DFT results

DFT-LDA run on MgZnO2 (P3m1) finished: frequency of the lowest Γ-point optical mode (negative values denote imaginary frequencies) = 134.5 cm⁻¹, average ε∞ = 3.716
DFT (r2SCAN) run on spinel disodium tungstate, +2.4% equibiaxial strain in (001), other strain components zero finished: computed energy gap = 5.39 eV